Simulation summary

| Formula | Space group | System | Method | Result |
|---|---|---|---|---|
| Lu3HfPd4 | Cm | uniaxial strain ∥ [001]: -0.8% | r²SCAN | first-shell Lu bond distance (max.) 2.980 Å; mean transverse strain ε_trans 0.317 % |
| LiLu2RuO6 | P21/c | -0.8% uniaxial strain along [010] | HSE | first-shell Lu bond distance (max.) 2.838 Å; mean transverse strain ε_trans 0.404 % |
| LuTaS4 | C2/c | uniaxial strain ∥ [001]: +0.5% | HSE | first-shell Lu bond distance (max.) 2.865 Å; mean transverse strain ε_trans -0.156 % |
| LaLuO3 | Pnma | +1% biaxial strain in the (001) plane | r²SCAN | first-shell Lu bond distance (max.) 2.246 Å; lattice strain perpendicular to the (001) planes -0.854 % |
| LuScTe2BrCl | Pmm2 | -1.5% biaxial strain in the (001) plane | HSE06+D3 | first-shell Lu bond distance (max.) 3.004 Å; lattice strain perpendicular to the (001) planes 0.622 % |